DFT results

Ge6STe5 (space group C2/m) was studied in GGA-PBEsol, where its average distance from the Ge site to its 6 nearest neighbors equals 2.904 Å.
Within r²SCAN, Ge4Sn2Te3Se3 (space group C2/m) is found to have an average distance from the Ge site to its 6 nearest neighbors of 2.995 Å.